Calculated properties

Q: What does DFT (r2SCAN) give for La2RuRh3Si2P2 (No. 5)?
A: The volume per atom is 17.1 Å³/atom.

Q: What does r2SCAN+SOC give for the (10-10) surface plane of Ba2LaAg6 (No. 191) (14.4 Å thick) (remark: doubtful: it includes the strain energy of another functional's geometry)?
A: The specific surface energy is 0.71 J m-2.

Task: estimate the DFT (LDA) result for HfZrTiNi4As3P (No. 6) (remark: doubtful: the average over energy may be far from the value at the Fermi level itself, and can even change the other way).
Answer: electronic DOS in a window of about ±0.4 eV centered on the Fermi energy 0.418 states/eV per atom

Task: estimate the hybrid DFT (HSE06) result for the (11-20) surface plane of WAlN2 (No. 156) (4.5 Å thick) (remark: doubtful: it includes the strain energy of another functional's geometry).
Answer: specific surface energy 1.77 J m-2

Q: What does DFT (LDA) give for an As dopant on a Zn site (As_Zn) in Ag2ZnSiO4 (No. 7) (on 1 of 4 sublattice sites) (remark: doubtful: it includes the strain energy of another functional's geometry)?
A: The ΔE_sub is 2.44 eV.

Q: What does DFT (r2SCAN) give for Hf2VN3 (No. 164) (remark: doubtful)?
A: The unit cell dimension a is 3.150 Å, the c is 7.461 Å, the volumetric mass density is 11.65 g/cm³, the mean nearest-neighbour (NN) spacing is 2.185 Å and the smallest interatomic separation is 2.157 Å.

Q: What does hybrid DFT (HSE06) give for the (001) surface plane of Cu2ZrSSeTe (No. 12) (14.0 Å thick)?
A: The CBM depth below vacuum is 3.67 eV.

Task: estimate the hybrid DFT (HSE06) result for Mg4AuSn (No. 166).
Answer: electronic DOS in a window of about ±0.4 eV centered on the Fermi energy 0.329 states/eV per atom

Task: estimate the DFT (r2SCAN) result for the (0001) surface plane of Cr2Mn (No. 164) (12.2 Å thick) (remark: doubtful).
Answer: mean nearest-neighbour (NN) spacing 2.320 Å, geometric slab thickness excluding atomic radii 10.94 Å and smallest interatomic separation 2.205 Å

Q: What does PBEsol+DMFT give for a Ti dopant on a Ca site (Ti_Ca) in Ca2MgAg4Al3 (No. 115) (25% Ti-doped)?
A: The max. long-lived d moment (PM state) is 0.546 Bohr magnetons and the largest instantaneous d-shell magnetic moment is 1.748 Bohr magnetons.

Q: What does hybrid DFT (HSE06) give for a neutral Se vacancy (V_Se) (next to 1 Mn and 2 Sn) in a sheet of MnSnSe4 (36-atom supercell) (remark: doubtful)?
A: The workfunction is 5.24 eV.

Q: What does DFT (PBEsol) give for a neutral O vacancy (V_O) in Ba4NiO6 (No. 167) (44-atom supercell)?
A: The total magnetic moment per cell is 2 Bohr magnetons and the maximum local spin moment is 0.605 Bohr magnetons.